[rVV10] SiTeV (P4/nmm): density of states within about 0.4 eV of the Fermi energy = 0.647 states/eV per atom